Simulation summary

LaAuGa6 in P4/mmm, No. 123 | r²SCAN | resistivity ρ at 300 K: 20.0 μΩ·cm